Computed values

K2CuVS4 in Fddd, (100) surface, 4.0 Å film by r2SCAN meta-GGA → mean distance to the nearest neighbour 2.431 Å, distance between the film's outermost nuclei 4.811 Å, shortest distance between two atoms 2.085 Å
TlCdF2Br in P4mm, No. 99, 2D slab, 1L nanosheet by r²SCAN+rVV10 → mean distance to the nearest neighbour 2.389 Å, height between the outermost atoms 5.128 Å, lattice constant a 3.991 Å
CsLaTe2 in R-3m, (11-20) surface, 7.0 Å film by HSE06 hybrid DFT → mean distance to the nearest neighbour 3.303 Å, distance between the film's outermost nuclei 5.439 Å, shortest distance between two atoms 3.063 Å
Ba5Sr2, (11-20) slab, approx. thickness: 10 Å, orientation: {110} (parent cubic basis), substitution: Ca for outermost Ba by DFT (PBEsol) → mean distance to the nearest neighbour 3.867 Å, height between the outermost atoms 6.449 Å, distance from a replaced site to the nearest atom of the rest of the film 3.790 Å
CaTcF6 in Fm-3m, No. 225, (110)-oriented surface, film 8.8 angstroms in thickness by r2SCAN meta-GGA → mean distance to the nearest neighbour 1.959 Å, distance between the film's outermost nuclei 8.476 Å, shortest distance between two atoms 1.837 Å
VW2Cr3 in P4/mmm, (110) surface, 6.3 Å film by r2SCAN meta-GGA → mean distance to the nearest neighbour 2.509 Å, distance between the film's outermost nuclei 4.174 Å, shortest distance between two atoms 2.473 Å
ScPtNiGa in P63mc, No. 186, (10-10)-oriented surface, film 7.2 angstroms in thickness by r2SCAN meta-GGA → mean distance to the nearest neighbour 2.492 Å, distance between the film's outermost nuclei 5.800 Å, shortest distance between two atoms 2.371 Å
ordered CdS0.75Se0.25 in C2/m, No. 12, (010)-oriented surface, film 7.7 angstroms in thickness by r2SCAN meta-GGA → mean distance to the nearest neighbour 2.572 Å, distance between the film's outermost nuclei 6.342 Å, shortest distance between two atoms 2.549 Å
Hf2Ta2S4TeSe3, 2D slab by r2SCAN meta-GGA → mean distance to the nearest neighbour 2.547 Å, height between the outermost atoms 3.548 Å, lattice constant a 7.165 Å, lattice constant b 12.46 Å, mean distance from Se to its 3 nearest neighbours 2.629 Å, mean distance from Te to its 3 nearest neighbours 2.837 Å
Pb3Sn2Se2Te3 in C2/m, No. 12, (100)-oriented surface, film 19.1 angstroms in thickness by r2SCAN meta-GGA → mean distance to the nearest neighbour 3.002 Å, distance between the film's outermost nuclei 18.37 Å, shortest distance between two atoms 2.863 Å
cobalt sesquiselenide (Co2Se3), (0001) slab, thickness ~10 Å, Cr replacing the outermost Co atoms by DFT (PBEsol) (remark: doubtful: the cells may differ in a second way, such as a distortion that only some of them made, so their differences needn't come from the stated change) → mean distance to the nearest neighbour 2.349 Å, height between the outermost atoms 7.936 Å, distance from a replaced site to the nearest atom of the rest of the film 2.426 Å
B20 PdGa, (001)-oriented surface, film 12.2 angstroms in thickness by r2SCAN meta-GGA → mean distance to the nearest neighbour 2.546 Å, distance between the film's outermost nuclei 10.43 Å, shortest distance between two atoms 2.510 Å
Ca2PdAu in Fm-3m, No. 225, (110)-oriented surface, film 10.0 angstroms in thickness by r2SCAN meta-GGA → mean distance to the nearest neighbour 2.936 Å, distance between the film's outermost nuclei 7.755 Å, shortest distance between two atoms 2.873 Å
Ti5Mo in P-1, No. 2, (110)-oriented surface, film 7.9 angstroms in thickness by r2SCAN meta-GGA → mean distance to the nearest neighbour 2.568 Å, distance between the film's outermost nuclei 6.712 Å, shortest distance between two atoms 2.365 Å
Ti3Ge2 in P4/mbm, No. 127, (100)-oriented surface, film 10.1 angstroms in thickness by r2SCAN meta-GGA → mean distance to the nearest neighbour 2.588 Å, distance between the film's outermost nuclei 8.748 Å, shortest distance between two atoms 2.558 Å
LaRh4Sn6 in I-42m, No. 121, (001)-oriented surface, film 4.8 angstroms in thickness by r2SCAN meta-GGA → mean distance to the nearest neighbour 2.681 Å, distance between the film's outermost nuclei 4.057 Å, shortest distance between two atoms 2.629 Å
cobalt arsenic sulfide (CoAsS) in Pmn21, No. 31, (010)-oriented surface, film 9.1 angstroms in thickness by r2SCAN meta-GGA → mean distance to the nearest neighbour 2.218 Å, distance between the film's outermost nuclei 8.681 Å, shortest distance between two atoms 2.110 Å
TiV2Se6 in C2/m, No. 12, 2D slab, 2 ML by rVV10 → mean distance to the nearest neighbour 2.517 Å, height between the outermost atoms 9.536 Å, mean spacing of the layers 6.347 Å
VRu4Ge3 in I4/mmm, (100) surface, 4.2 Å film by r2SCAN meta-GGA → mean distance to the nearest neighbour 2.461 Å, distance between the film's outermost nuclei 2.749 Å, shortest distance between two atoms 2.371 Å
SrAu2SiSe4 in I222, No. 23, (100)-oriented surface, film 6.6 angstroms in thickness by r2SCAN meta-GGA → mean distance to the nearest neighbour 2.437 Å, distance between the film's outermost nuclei 6.793 Å, shortest distance between two atoms 2.308 Å
Hf2MnRh in P4/mmm, (110) surface, 8.9 Å film by DFT (PBEsol) → mean distance to the nearest neighbour 2.667 Å, distance between the film's outermost nuclei 6.824 Å, shortest distance between two atoms 2.602 Å
ordered PbSe0.4Te0.6 in Immm, No. 71, (100)-oriented surface, film 4.4 angstroms in thickness by HSE06 hybrid DFT (remark: doubtful: the cells may differ in a second way, such as a distortion that only some of them made, so their differences needn't come from the stated change) → mean distance to the nearest neighbour 2.899 Å, shortest distance between two atoms 2.802 Å
TaNb2Si2 in P4/mbm, No. 127, (101)-oriented surface, film 12.3 angstroms in thickness by r2SCAN meta-GGA → mean distance to the nearest neighbour 2.515 Å, distance between the film's outermost nuclei 11.71 Å, shortest distance between two atoms 2.380 Å
BaAu2Ga2 in I4/mmm, No. 139, (100)-oriented surface, film 6.8 angstroms in thickness by r2SCAN meta-GGA → mean distance to the nearest neighbour 2.755 Å, distance between the film's outermost nuclei 4.506 Å, shortest distance between two atoms 2.574 Å